RhMgSr2 [R3m] by r2SCAN+rVV10 (remark: metallic, and in good metals electrons carry most of the heat) => bulk/shear modulus ratio 2.99, longitudinal sound velocity v_L 2.96 km/s, v_t 1.43 km/s, average elastic wave velocity v_m 1.60 km/s, Θ_D 147 K, theoretical minimum κ_L 0.31 W/(m·K)
Cr2Ga3Y3O12 [Ia-3d] by r2SCAN+U => elastic constant C11 294 GPa, elastic constant C12 118 GPa, elastic constant C44 89.4 GPa
CuNa2Rb3P2 [P63/mmc] by HSE06 => calculated E_g 1.07 eV
RuNiBa3SbO9 [P-3m1] by r2SCAN+U => Ba 5p orbital occupancy per atom 5.9, occupied Ba 5p band centre relative to the VBM -11.21 eV, Ni 3d orbital occupancy per atom 8.1, occupied Ni 3d band centre relative to the VBM -3.29 eV, Ru 4d orbital occupancy per atom 5.7, occupied Ru 4d band centre relative to the VBM -4.16 eV